DFT results

We ran BEEF-vdW on the (110) surface plane of copper bismuth sulfide Cu3BiS4 (Pmn21, no. 31) (9.9 Å film) and found that its density of electronic states g(E) within roughly 0.2 eV on either side of the Fermi level is 0.723 states/eV per atom.

We ran r2SCAN meta-GGA on the (110) surface of MnFeNiGa (F-43m) (8.0 Å film) (remark: doubtful) and found that its work function is 4.65 eV.

We ran r2SCAN+D3(BJ)-ATM on the magnesium aluminum gallium oxide MgAlGaO4 (Cm, no. 8) and found that its relative permittivity ε_r (electronic contribution, averaged over directions) is 3.254 and its directionally averaged long-wavelength refractive index is 1.804.

We ran DFT-LDA on Hg2SiS4 (I-42m) and found that its directionally averaged hole effective mass (harmonic mean) is 0.668 m₀.

When an eta-AuSn4(010) slab (Ccce, no. 68) (11.7 Å film) is calculated with HSE06 hybrid DFT (remark: doubtful: it includes the strain energy of another functional's geometry), the surface energy per unit area is 0.41 J/m^2.

When MgHfZn (P4/nmm) is calculated with r2SCAN+SOC, the density of electronic states g(E) within roughly 0.2 eV on either side of the Fermi level is 0.482 states/eV per atom.

We ran HISS on a Ga2AlB2P5(010) slab (Cm, no. 8) (5.3 Å film) and found that its ionisation energy is 6.11 eV.

We ran PET-OMat-S (machine-learned potential) on the zirconium copper gallium germanide Zr6CuGaGe (P-6, no. 174) and found that its Voigt–Reuss–Hill shear modulus is 43.63 GPa, its polycrystalline Young's modulus (Hill) is 115.0 GPa, its ω_max(Γ) of the simulation cell is 223.4 cm⁻¹, its E_mix (ref. Zr6CuGa2 and Zr6CuGe2, both P-62m) is -3.817 meV atom⁻¹, its ν (Hill average) is 0.318 and its longitudinal wave velocity of the polycrystalline aggregate is 4.874 km/s.

We ran TASK on the (100) surface of SrMoO4 (Cmcm) (3.8 Å film) and found that its calculated bandgap energy is 5.38 eV.

We ran r2SCAN meta-GGA on the (100) surface plane of ZnIn5Ga4 intermetallic (C2/m, no. 12) (8.4 Å film) and found that its work function is 4.06 eV.

When MgSiPAs (I212121, no. 24) is calculated with r2SCAN meta-GGA, the a-axis length is 5.779 Å, the cell parameter along the b axis is 5.853 Å and the length of lattice vector c is 10.44 Å.

We ran r2SCAN meta-GGA on Zr2Ni3Sn2 intermetallic (R3m, no. 160) and found that its density of electronic states g(E) within roughly 0.4 eV on either side of the Fermi level is 0.486 states/eV per atom.

When the (11-20) surface of Be6NiZn (R-3m) (5.5 Å film) is calculated with r2SCAN meta-GGA, the average distance from each atom to its closest neighbor is 2.208 Å, the distance between the top and bottom atomic planes of the slab is 4.406 Å and the minimum interatomic distance is 2.153 Å.

We ran evGW@r2SCAN on GeSe2 (P41212, no. 92) and found that its calculated bandgap energy is 2.55 eV. As measured, GeSe2 (amorphous) has an optical gap of 2.24 eV (298 K, approximate).

We ran r2SCAN meta-GGA on the (100) surface plane of cobalt titanium germanide CoTi2Ge2 (P4/mbm, no. 127) (9.1 Å film) and found that its density of electronic states g(E) within roughly 0.2 eV on either side of the Fermi level is 0.512 states/eV per atom.

We ran r2SCAN meta-GGA on neutral C at an interstitial site (C_i) in Ta6Mo5Co intermetallic (Immm, no. 71) (24-atom cell, from the pure elements) and found that its defect formation enthalpy ΔH_f is -0.03 eV.